With DFT (PBEsol), we obtain for WMoSi4 in C2/m (remark: doubtful: it includes the strain energy of another functional's geometry) a formation energy of -0.52 eV per atom. With PET-MAD-S 1.6 (machine-learned potential), we obtain for Cs$_{2}$F$_{6}$Ge in Fm-3m a formation energy of -3.04 eV per atom. With PET-OMat-S (machine-learned potential), we obtain for GeNiPd in Pmn2$_{1}$ a formation energy of -0.36 eV per atom. With DFT (PBEsol), we obtain for K5Ba2Sb3 in I4/mmm a formation energy of -0.60 eV per atom. With DFT (PBE), we obtain for As$_{3}$BIn$_{2}$ in P3m1 a formation energy of 0.15 eV per atom. Calculations on AlAs$_{2}$GaIn$_{2}$N$_{2}$ in Pm with DFT-LDA yield a formation energy of -0.31 eV per atom. Calculations on RhTi in P-6m2 with WC (remark: doubtful: it includes the strain energy of another functional's geometry) yield a formation energy of -0.46 eV per atom. In the lab, RhTi (phase not stated) shows a formation enthalpy of -143 kJ/mol (calorimetry at 1400 K, high-temperature mixing calorimetry). With WC, we obtain for C$_{2}$Ge$_{2}$PbSi$_{3}$ in Cmm2 (remark: doubtful: it includes the strain energy of another functional's geometry) a formation energy of 0.43 eV per atom. With PET-OMAD-S (machine-learned potential), we obtain for wurtzite AlAs a formation energy of -0.43 eV per atom. Experimentally, AlAs (cubic, F-43m) has a formation enthalpy of -116.3 kJ/mol (298 K). With PET-OMAD-S (machine-learned potential), we obtain for N$_{6}$Sc$_{5}$Y in C2/m a formation energy of -2.03 eV per atom. Calculations on Ge$_{2}$Pd$_{3}$PtSi$_{2}$ in Pm with PET-MAD-S 1.6 (machine-learned potential) yield a formation energy of -0.49 eV per atom. With DFT-LDA, we obtain for a free-standing 2D crystal of In$_{3}$S$_{2}$Sb$_{3}$Se$_{4}$Te$_{3}$ (remark: doubtful: it includes the strain energy of another functional's geometry) a formation energy of -0.31 eV per atom.